{"compound": "SrTl(110) (Pm-3m)/HfO₂(10-1) (P2₁/c) contact", "method": "r2SCAN+rVV10 with HSE06 band edges", "remark": "this method failed a lab check: a barrier's change between two metals on one substrate", "n-type barrier height [eV]": 1.38, "p-type barrier height [eV]": 4.28}
{"compound": "Mo on CdSe(000-1)", "method": "r2SCAN with HSE06 band edges", "remark": "this method failed a lab check: a barrier's change between two contacts on one III–V crystal; this method failed a lab check: a barrier's change between two nitrides or other such compounds on Si or Ge", "n-type barrier height [eV]": 0.260, "p-type barrier height [eV]": 1.15}
{"compound": "SrH₂(100) (Pnma) covered by SrWO₄(112) (I4₁/a)", "method": "r2SCAN+rVV10", "separation work [J/m^2]": 1.10, "closest atomic contact across the interface [angstrom]": 2.00, "potential step due to the interface dipole [eV]": -0.129}
{"compound": "AlInAs₂(100) (P-4m2) [zincblende (110)] grown on BaCu₂S₂(001) (Pnma)", "method": "r2SCAN+rVV10 with HSE06 band edges", "Ev(film) - Ev(substrate) [eV]": 0.129, "Ec(film) - Ec(substrate) [eV]": -0.505}
{"compound": "Nb(110) (Im-3m)/AlNbO₄(001) (C2/m) contact", "method": "r2SCAN+rVV10 with HSE06 band edges", "remark": "this method failed a lab check: a barrier's change between two metals on one substrate", "n-type barrier height [eV]": 0.481, "p-type barrier height [eV]": 4.63}
{"compound": "TeO₃(11-20) (R-3c) covered by Nb(110) (Im-3m)", "method": "r2SCAN+rVV10", "closest atomic contact across the interface [angstrom]": 1.95, "potential step due to the interface dipole [eV]": -1.90}
{"compound": "Au on SiGe(110)", "method": "r²SCAN", "specific interface energy γi [J/m^2]": 0.562}
{"compound": "BN(0001) (P6₃/mmc) covered by Li₂AgSb(110) (F-43m)", "method": "r2SCAN+rVV10", "separation work [J/m^2]": 0.315, "closest atomic contact across the interface [angstrom]": 2.26, "potential step due to the interface dipole [eV]": 0.206}
{"compound": "Li₂NiSn₂", "space_group": "#141", "method": "r²SCAN", "net magnetization [μB/atom]": 0.00}
{"compound": "Nd₂O₂S(0001) (P-3m1) grown on MoTe₂(0001) (P6₃/mmc)", "method": "r2SCAN+rVV10 with HSE06 band edges", "remark": "4f levels left out", "Ev(film) - Ev(substrate) [eV]": -0.379, "Ec(film) - Ec(substrate) [eV]": 2.30}
{"compound": "Zr₃Zn₃N", "space_group": "#227", "method": "r²SCAN", "bulk modulus B0 [GPa]": 139}
{"compound": "Pna21 LiB3O5(210) on P63mc GaN(11-20)", "method": "r2SCAN+rVV10 with HSE06 band edges", "Ev(film) - Ev(substrate) [eV]": -2.42, "Ec(film) - Ec(substrate) [eV]": 2.80}
{"compound": "CaS(100) (Fm-3m) grown on BaHfN₂(001) (P4/nmm)", "method": "r2SCAN+rVV10 with HSE06 band edges", "Ev(film) - Ev(substrate) [eV]": -0.701, "Ec(film) - Ec(substrate) [eV]": 0.553}
{"compound": "Pa-3 MgTe2(100) on Pca21 ZrO2(100)", "method": "r2SCAN+rVV10", "separation work [J/m^2]": 0.766, "closest atomic contact across the interface [angstrom]": 2.04, "potential step due to the interface dipole [eV]": 0.437}
{"compound": "zincblende GaP(331) surface", "method": "r2SCAN+rVV10", "remark": "may be polar", "specific surface energy [J/m^2]": 1.38, "experiment": "GaP (F-43m): surface energy = 2.6 J/m² (single crystal, (100) face, indentation bend fracture)"}
{"compound": "SiC(100) (F-43m) grown on PtAs₂(100) (Pa-3)", "method": "r2SCAN+rVV10 with HSE06 band edges", "Ev(film) - Ev(substrate) [eV]": -1.48, "Ec(film) - Ec(substrate) [eV]": 0.0253}